formula, space group, theory, cell volume per atom [Å^3/atom]
A15 Nb3Al, Pm-3n, PBEsol, 17.0
GeTeS, "I4/mmm, No. 139", r²SCAN+rVV10, 27.2
V3Mn3RuGa, "R-3m, No. 166", r2SCAN, 13.5
RuInAs2, P3m1, r²SCAN+rVV10, 19.4
MoPt3P5, "P3m1, No. 156", r²SCAN+rVV10, 16.7
Mg3TiO5, "Cmcm, No. 63", r2SCAN, 10.3
CuMgAlTe3, "P2221, No. 17", r²SCAN+rVV10, 29.0
ordered In0.5GaAl0.5O3, "P21/c, No. 14", r2SCAN, 11.1
MgPtSn2, "I4/mmm, No. 139", r2SCAN, 23.6
Ba3RuP3, "Cmce, No. 64", r2SCAN, 29.8
CaVO3, "P21/m, No. 11", r2SCAN, 14.6
Ca3HfAu4InBi3, "P-43m, No. 215", r2SCAN, 26.0